Computed values

We ran r²SCAN+U on PbBeMnO4 (Pnma) and found that its bulk elastic modulus is 114 GPa.
We ran GGA-PBE on TbMgIn (P-62m) and found that its bulk elastic modulus is 54 GPa.
When YbZrO3 (R-3) is calculated with r²SCAN, the bulk elastic modulus is 147 GPa.
When V2BS (P63/mmc) is calculated with GGA-PBE, the bulk elastic modulus is 187 GPa.
We ran r²SCAN on CeFe4As12 (Im-3) (no spin) and found that its bulk elastic modulus is 131 GPa.
When ZrTi2W2 (I4/mmm) is calculated with GGA-PBE, the bulk elastic modulus is 144 GPa.
When TaW6Ge (I4/mcm) is calculated with r²SCAN, the bulk elastic modulus is 275 GPa.
We ran r²SCAN on GdZrH4 (P4/mmm) and found that its bulk elastic modulus is 106 GPa.